- zinc-blende GaP [F-43m], O on P's site next to Te on P's site, charge +1, spin 1/2, about C1 symmetry, nucleus: P with 4 Ga at 2.34 to 2.36 Å, 2.36 Å from the atom with the most spin: DD-PBE0 on HSE06 geometries (remark: this charge is never the stable one; the isotropic part lacks core polarization) ³¹P isotropic hyperfine interaction a_iso 67.1 MHz, dipolar ³¹P hyperfine coupling T (A∥ = A_iso + 2T) 13.0 MHz
- zincblende indium phosphide, N_P–P_In pair, charge +1, spin 1/2, about C3v symmetry, nucleus: P with 1 P at 2.26 Å and 3 In at 2.61 to 2.65 Å, 4.57 Å from the atom with the most spin, mean of 3 alike: r2SCAN on HSE06 geometries (remark: this charge is never the stable one; the isotropic part lacks core polarization) ³¹P isotropic hyperfine interaction a_iso 9.08 MHz, dipolar ³¹P hyperfine coupling T (A∥ = A_iso + 2T) 4.57 MHz